Compound, Space group, Case, Theory, Result
ordered ZnS0.5Se0.5, R3m, at 1.5 gigapascals, PBEsol, direction-averaged hole mass m_h (harmonic mean) 0.283 m0
Cd2NF, I4_1/amd, -, PBEsol, enthalpy of formation -0.5 eV/atom